First-principles data

Crystal & Symmetry & Functional & Result \\
\hline
orthorhombic GaNiSc & No. 62 & r2SCAN meta-GGA & Sc 3d orbital occupancy per atom 1.8; normalized first moment of the occupied Sc 3d projected density of states about E$_{F}$ -2.05 eV; Ni 3d orbital occupancy per atom 8.9; normalized first moment of the occupied Ni 3d projected density of states about E$_{F}$ -2.04 eV; Ga 4s orbital occupancy per atom 1.3; normalized first moment of the occupied Ga 4s projected density of states about E$_{F}$ -6.84 eV \\
matlockite-type BaIF & No. 129 & r2SCAN+rVV10 & Ba 5p orbital occupancy per atom 6.0; occupied Ba 5p band center relative to the valence band maximum -11.32 eV; I 5p orbital occupancy per atom 5.7; occupied I 5p band center relative to the valence band maximum -0.92 eV; F 2p orbital occupancy per atom 5.8; occupied F 2p band center relative to the valence band maximum -3.60 eV \\
monoclinic Al$_{4}$Ga$_{3}$Mo$_{2}$ & No. 12 & r2SCAN meta-GGA & Al 3p orbital occupancy per atom 2.0; normalized first moment of the occupied Al 3p projected density of states about E$_{F}$ -4.50 eV \\
hexagonal Rh$_{6}$MgAs$_{4}$ & No. 187 & r2SCAN meta-GGA & Rh 4d orbital occupancy per atom 8.3; normalized first moment of the occupied Rh 4d projected density of states about E$_{F}$ -2.94 eV; As 4s orbital occupancy per atom 1.6; normalized first moment of the occupied As 4s projected density of states about E$_{F}$ -12.53 eV; As 4p orbital occupancy per atom 3.5; normalized first moment of the occupied As 4p projected density of states about E$_{F}$ -5.14 eV \\
tetragonal Sn$_{5}$CoLa & No. 123 & r2SCAN meta-GGA & La 5d orbital occupancy per atom 2.3; normalized first moment of the occupied La 5d projected density of states about E$_{F}$ -3.35 eV; La 4f orbital occupancy per atom 0.3; normalized first moment of the occupied La 4f projected density of states about E$_{F}$ -1.32 eV; Co 3d orbital occupancy per atom 8.0; normalized first moment of the occupied Co 3d projected density of states about E$_{F}$ -1.90 eV \\
monoclinic AcYRb$_{2}$S$_{4}$ & No. 10 & r2SCAN+rVV10 & S 3p orbital occupancy per atom 4.9; occupied S 3p band center relative to the valence band maximum -1.12 eV \\
Y3Mg3PdCuAl & P-6 & r2SCAN meta-GGA & Al 3p orbital occupancy per atom 2.9; normalized first moment of the occupied Al 3p projected density of states about E$_{F}$ -1.66 eV \\
Ra4YMn3O12 & R-3m & r2SCAN+U & Y 4d orbital occupancy per atom 1.4; normalized first moment of the occupied Y 4d projected density of states about E$_{F}$ -2.54 eV; Mn 3d orbital occupancy per atom 4.8; normalized first moment of the occupied Mn 3d projected density of states about E$_{F}$ -3.52 eV; O 2p orbital occupancy per atom 5.1; normalized first moment of the occupied O 2p projected density of states about E$_{F}$ -1.93 eV \\
orthorhombic YbAsS & No. 62 & r2SCAN meta-GGA & S 3p orbital occupancy per atom 4.6; normalized first moment of the occupied S 3p projected density of states about E$_{F}$ -2.96 eV \\
anticotunnite Cs$_{2}$Se & - & r2SCAN+rVV10 & Cs 5p orbital occupancy per atom 5.9; occupied Cs 5p band center relative to the valence band maximum -8.55 eV; Se 4p orbital occupancy per atom 5.4; occupied Se 4p band center relative to the valence band maximum -0.38 eV \\
Fr3Co2Cl8 & R-3m & r2SCAN+U+rVV10 & Co 3d orbital occupancy per atom 7.1; normalized first moment of the occupied Co 3d projected density of states about E$_{F}$ -3.74 eV; Cl 3p orbital occupancy per atom 5.6; normalized first moment of the occupied Cl 3p projected density of states about E$_{F}$ -1.83 eV \\
rhombohedral UPbNa$_{2}$O$_{6}$ & No. 146 & r2SCAN meta-GGA & U 5f orbital occupancy per atom 2.5; occupied U 5f band center relative to the valence band maximum -1.87 eV; O 2p orbital occupancy per atom 4.7; occupied O 2p band center relative to the valence band maximum -1.90 eV \\
Cs2KGaSb2 & Ibam & r2SCAN+rVV10 & Ga 4p orbital occupancy per atom 2.0; Sb 5s orbital occupancy per atom 1.6; occupied Sb 5s band center relative to the valence band maximum -8.14 eV; Sb 5p orbital occupancy per atom 4.2; occupied Sb 5p band center relative to the valence band maximum -1.17 eV \\
ZrNiRhCu & Pmmm & r2SCAN meta-GGA & Cu 3d orbital occupancy per atom 9.7; normalized first moment of the occupied Cu 3d projected density of states about E$_{F}$ -3.80 eV \\
tetragonal Pa$_{2}$BaK$_{2}$O$_{7}$ & No. 139 & r2SCAN meta-GGA & K 3p orbital occupancy per atom 6.0; occupied K 3p band center relative to the valence band maximum -12.47 eV; Ba 5p orbital occupancy per atom 5.9; occupied Ba 5p band center relative to the valence band maximum -11.30 eV; Pa 6d orbital occupancy per atom 1.7; occupied Pa 6d band center relative to the valence band maximum -2.92 eV \\
tetragonal Sn$_{2}$Ni$_{2}$Nd & No. 129 & r2SCAN meta-GGA & Nd 5d orbital occupancy per atom 2.3; normalized first moment of the occupied Nd 5d projected density of states about E$_{F}$ -2.32 eV; Ni 3d orbital occupancy per atom 8.9; normalized first moment of the occupied Ni 3d projected density of states about E$_{F}$ -1.77 eV; Sn 5s orbital occupancy per atom 1.4; normalized first moment of the occupied Sn 5s projected density of states about E$_{F}$ -7.85 eV \\